First-principles data

PBEsol run on hexagonal Rb3Cr2Cl9 (P6_3/mmc, No. 194), neutral rubidium vacancy (V_Rb) (12-fold site), 28-atom cell finished: mean outward NN displacement Δr around the defect = 0.002 angstrom, maximum host-atom displacement = 0.196 angstrom
PBE+rVV10L+U run on trigonal Cu2CdSnO4 (P312, No. 149) (remark: doubtful) finished: density of states N(E) averaged over approximately E_F ± 0.4 eV = 0.134 states/eV per atom